DFT results

According to ωB97X-D3(BJ), the reactant complex of the gas-phase protolysis WH2Cp2 + CH3C(O)OH → WH(CH3C(O)O)Cp2 + H2 (singlet state) has a ΔS with respect to the free reactants at 298 K and 1 bar of -155.6 J/(mol K) and a q_Hirshfeld (first reactant fragment) of 0.06 e.

According to ωB97X-D3(BJ), the product complex of the gas-phase ligand exchange Mo(CH3)3F3 + Al(CH3)3 → Mo(CH3)4F2 + Al(CH3)2F (singlet) has a ΔS with respect to the free reactants at 298 K and 1 bar of -209.1 J/(mol K), an internuclear distance R(F–Al) of the additional bond between the two reactant fragments of 1.80 Å, a Mayer bond order of the extra fluorine–aluminum bond connecting the two reactant fragments of 0.59 and a q_Hirshfeld (first reactant fragment) of 0.03 e.